{"formula": "orthorhombic GaAlO₃", "sg": "No. 33", "xc": "r²SCAN", "energy relative to competing phases [meV per atom]": 34, "cohesive energy per atom [eV atom⁻¹]": 5.65}
{"formula": "orthorhombic CsHf₄Ti₂Si₁₀Te₂", "sg": "No. 25", "xc": "r2SCAN+rVV10", "remark": "with spin-orbit coupling", "energy relative to competing phases [meV per atom]": 41}
{"formula": "triclinic Ba₄Mn₄MoO₃(PO₄)(P₂O₇)₃", "sg": "No. 1", "xc": "r2SCAN+U", "energy relative to competing phases [meV per atom]": 27}
{"formula": "Sr4MgSiTe2Se", "sg": "P63/mmc", "xc": "r2SCAN+rVV10", "energy relative to competing phases [meV per atom]": 42}
{"formula": "hexagonal Ni₂BiSb", "sg": "No. 187", "xc": "r²SCAN", "remark": "with spin-orbit coupling", "energy relative to competing phases [meV per atom]": 54}
{"formula": "monoclinic Na₇Be₈MnSiO₄(AsO₄)₇", "sg": "No. 5", "xc": "r²SCAN", "energy relative to competing phases [meV per atom]": 16}
{"formula": "monoclinic Cu₂HfI₆", "sg": "No. 14", "xc": "r2SCAN+D4", "energy relative to competing phases [meV per atom]": 14}
{"formula": "rhombohedral NiAl₂GeO₆", "sg": "No. 146", "xc": "r2SCAN+U", "energy relative to competing phases [meV per atom]": 42}
{"formula": "trigonal LiCuAl", "sg": "No. 156", "xc": "r²SCAN", "energy relative to competing phases [meV per atom]": -4, "density of states at the Fermi energy [per eV per atom]": 0.21}
{"formula": "Bi2CdZnO4Cl2", "sg": "Pm", "xc": "r2SCAN+D4", "energy relative to competing phases [meV per atom]": 51}
{"formula": "orthorhombic Pd₅Tl₃", "sg": "No. 51", "xc": "r²SCAN", "energy relative to competing phases [meV per atom]": 19, "density of states at the Fermi energy [per eV per atom]": 0.33}
{"formula": "triclinic Cs₆Ta₅NbBrF₃₅", "sg": "No. 1", "xc": "r2SCAN+rVV10", "energy relative to competing phases [meV per atom]": 12}